Calculated properties

Formula  Space group  System  Theory  Remark  Result
triclinic GaPS₃Se  P1  -  PET-MAD-S 1.6+D3(BJ) (machine-learned potential)  -  atomic volume 23.1 Å³/atom
tetragonal NbMo₄Pt₂Cu  P4̄m2  -  DFT-PBEsol  -  N(E) within ~0.4 eV of EF 0.757 states/eV per atom
delta-Pd₂Al₃  -  copper-for-palladium substitution (Cu_Pd), 1 in 18  DFT-PBEsol  -  ΔE_sub 1.37 eV
trigonal CaAg₂S₂  P3̄m1  mercury-for-silver substitution (Hg_Ag), 1 in 18  optB88-vdW  doubtful: the moment doesn't fit the electron count, so bands are partly filled on this k-mesh  calculated widest gap in the density of states around EF 0.480 eV; calculated ε(lowest unoccupied) − ε(highest occupied) 0.000 eV
GdCo2B2  I4/mmm  (101) surface, 9.9 Å film  DFT-r2SCAN  doubtful  E_surf 2.57 J/m²
trigonal TiVMo₂N₄  P3m1  (112̄0) surface plane, 4.2 Å film  AM05  -  work function 3.49 eV
monoclinic CoCu₂  P2/m  (001) surface plane, 6.2 Å film  DFT-r2SCAN  -  work function 5.17 eV
orthorhombic MgCd₂SSe₂  Immm  (001) surface plane, 11.7 Å film  HSEsol  -  calculated lowest direct band-gap energy E_dir 0.969 eV
tetragonal copper(II) oxide  P4₂/mmc  -  WC  -  N(E) within ~0.4 eV of EF 0.561 states/eV per atom
monoclinic Pb₄SnSe₂Te₃  C2/m  (010) surface plane, 4.4 Å film  HISS  doubtful: it includes the strain energy of another functional's geometry  E_surf 0.17 J/m²
SrHf15C16  Im-3m  -  DFT (LDA)  -  N(E) within ~0.4 eV of EF 0.228 states/eV per atom
tetragonal Sc₅CoZn₄  P4/mmm  aluminum-for-zinc substitution (Al_Zn) (8-fold site), 1 in 16  DFT-PBEsol  -  ΔE_sub -0.13 eV
hexagonal Y₃RuAl₃Sn₂  P6̄2m  (101̄0) surface plane, 12.4 Å film  HSE03  doubtful: it includes the strain energy of another functional's geometry  E_surf 1.15 J/m²
CdHgS2  R3m  -  DFT-r2SCAN  -  length of lattice vector a 4.184 Å; unit-cell edge length c 20.44 Å
BaAg2BiAs  P4/nmm  -  DFT-PBEsol  -  atomic volume 25.3 Å³/atom
monoclinic ordered KTe₀.₅S₁.₅  P2₁/c  antimony-for-tellurium substitution (Sb_Te), 1 in 4  DFT-HSE06  -  calculated widest gap in the density of states around EF 1.673 eV; calculated ε(lowest unoccupied) − ε(highest occupied) 1.135 eV; total magnetization of the cell 1 μB; maximum site-projected spin moment 0.266 μB